Simulation summary

## α-cristobalite SiO2(101) with a single-silanol density of 4.9 nm⁻², band of the O-H stretch of weakly hydrogen-bonded OH bonded to B (one mode per cell) at the reacting site before the step B-O-H* + HfCl4 → B-O-HfCl3* + HCl (earlier: BCl3 binds at O-H and loses Cl as HCl, then H2O replaces the grafted group's Cl with OH, releasing HCl (twice)), 1.6 nm² supercell
rev-vdW-DF2 results
remark: such values missed their lab check in r2SCAN+rVV10
harmonic vibrational frequency: 3599 cm^-1